Computed values

r2SCAN+D3(BJ) run on Li2UBr6 (space group No. 163) (remark: not the ground state) finished: net moment = 0.2 μB/atom
PBEsol run on TiIrAu (space group No. 12), (100) surface, 4.4 Å film finished: surface energy = 2.0 J/m2
HSE06 run on Ca2AuP (space group No. 8) finished: density = 4.639 g/cm³, mean distance to the nearest neighbour = 2.926 Å, mean distance from Ca to its 6 nearest neighbours = 3.035 Å
PET-OMAD-S (machine-learned potential) run on YPd2Au8 (space group C2/m) finished: lowest optical phonon at the zone centre (negative if imaginary) = 60.29 cm⁻¹
MACE-MPA-0 (machine-learned potential) run on Mn2FeCo (space group R3m) finished: bulk modulus = 153 GPa
HSE06 run on Hf2ZrCN2 (space group No. 12), H_{N}, 1 in 10 finished: substitution energy = 3.2 eV
PBEsol run on Nb2VMo (space group No. 225) finished: volume = 16 Å³/atom
DD-RSH-CAM run on rhombohedral LaGaO3 (space group R-3c) finished: computed widest gap near the Fermi level = 6.793 eV, computed gap between filled and empty levels = 6.793 eV; vs experiment: LaGaO3 (orthorhombic perovskite, Pnma): band gap = 4.4 eV